At the harmonic transition-state theory on r2SCAN+rVV10//rev-vdW-DF2 level, the Langmuir–Hinshelwood step RuOF$_{4}$* + AlH$_{3}$* → AlH$_{3}$F* + RuOF$_{3}$* on Ru(0001) (remark: the same calculation in rev-vdW-DF2 missed its lab check on barriers) shows a log10 of the forward rate constant in s⁻¹ (200 °C, per site at unit coverages) of 10.9, a log10 of the forward rate constant in s⁻¹ (300 °C, per site at unit coverages) of 11.1, a log10 of the forward rate constant in s⁻¹ (400 °C, per site at unit coverages) of 11.2 and a log10 of the backward rate constant in s⁻¹ (300 °C, per site at unit coverages) of -10.5.
At the harmonic transition-state theory on RPBE//rev-vdW-DF2 level, the reaction Mo((CH3)3CN)* → Mo* + (CH3)3CN* on Mo(110) (remark: a bond is so stretched that an adsorbate may be little more than its pieces; a ligand is bound by another atom than usual; the saddle has no imaginary mode on a rigid slab; the barrier may be far too high, as the path may not begin at the reactant's lowest pose) shows a log10 of the forward rate constant in s⁻¹ (200 °C) of 6.3, a log10 of the forward rate constant in s⁻¹ (300 °C) of 7.5 and a log10 of the forward rate constant in s⁻¹ (400 °C) of 8.2.
At the harmonic transition-state theory on rev-vdW-DF2 level, the reaction BH* → B* + H* on Rh(111) precovered with 13.9 F per nm² (1.01 nm² cell) (remark: this method missed its lab check on clean surfaces' barriers; an adsorbed state may be short-lived; only an estimate, as no saddle converged) shows a log10 of the forward rate constant in s⁻¹ (200 °C) of -7.4, a log10 of the forward rate constant in s⁻¹ (300 °C) of -3.9 and a log10 of the forward rate constant in s⁻¹ (400 °C) of -1.4.
At the harmonic transition-state theory on rev-vdW-DF2 level, the IrCl3* + Si* → IrCl2* + SiCl* step on the (111) surface of Ir (remark: this method missed its lab check on barriers; the barrier may be too low, as DFT didn't follow the whole path; a lower minimum lies just before the saddle) shows a log10 of the forward rate constant in s⁻¹ (200 °C, per site at unit coverages) of 12.0, a log10 of the forward rate constant in s⁻¹ (300 °C, per site at unit coverages) of 12.1 and a log10 of the forward rate constant in s⁻¹ (400 °C, per site at unit coverages) of 12.1.